With PET-OMAD-S (machine-learned potential), we obtain for MgBeGe2P4 (I-4) (-1% (110) biaxial strain) (remark: without LO-TO splitting) a highest phonon wavenumber at q = 0 (without LO–TO splitting) of 547 1/cm.